Computed values

* CsCuS₂Te₂ in P2₁2₁2₁, No. 19: r2SCAN total magnetic moment per atom 0.0 Bohr magnetons per atom
* AsC₄Li₄ in P2₁/m, No. 11: PBEsol total magnetic moment per atom 0.0 Bohr magnetons per atom
* PaMn2 in I4/mmm: r2SCAN total magnetic moment per atom 0.0 Bohr magnetons per atom
* MoNaO₃ in P1̄, No. 2: r2SCAN (remark: the magnetic order is undecided) total magnetic moment per atom 0.2 Bohr magnetons per atom
* CuIn₇Na₆Se₁₄ in R3, No. 146: r2SCAN total magnetic moment per atom 0.0 Bohr magnetons per atom
* ordered Ge₀.₅Si₀.₅C in P4̄m2, No. 115: r2SCAN total magnetic moment per atom 0.0 Bohr magnetons per atom
* Al2B3 in P-31m: r2SCAN total magnetic moment per atom 0.0 Bohr magnetons per atom
* AlP₂RbSi₇ in P2₁/m, No. 11: HSE06 total magnetic moment per atom 0.0 Bohr magnetons per atom
* ordered Mg₀.₅Cd₀.₅Te in R3m, No. 160: r²SCAN+rVV10 total magnetic moment per atom 0.0 Bohr magnetons per atom
* CdF₄Na₂ in Fd3̄m, No. 227: r2SCAN total magnetic moment per atom 0.0 Bohr magnetons per atom
* ordered Mg₀.₈₇₅Cd₀.₁₂₅O in R3̄m, No. 166: HSE06 total magnetic moment per atom 0.0 Bohr magnetons per atom
* Ti6PtPb in P-4m2: r2SCAN (remark: the magnetic order is undecided) total magnetic moment per atom 0.1 Bohr magnetons per atom
* ErO₅Re in C222₁, No. 20: PBE0 (remark: 4f moments left out) total magnetic moment per atom 0.0 Bohr magnetons per atom
* PSr in P6̄2m, No. 189: r2SCAN total magnetic moment per atom 0.0 Bohr magnetons per atom
* BiLa₄LuO₂₄V₆ in I4̄m2, No. 119: r2SCAN total magnetic moment per atom 0.0 Bohr magnetons per atom
* CaCl₆Ti in P321, No. 150: r²SCAN+U+rVV10 total magnetic moment per atom 0.0 Bohr magnetons per atom